Calculated properties

Within r²SCAN, C5A3 (Ca₅Al₆O₁₄) is found to have a shear modulus of 49.6 GPa, a Young's modulus of 130 GPa, a Poisson ratio of 0.31, a density of 3.06 g/cm³, a hydrostatic bulk modulus of 112 GPa and a universal anisotropy index of 0.75. Experiment gives it a density of 3067 kg/m³, or 3.067 g/cm³ (X-ray density).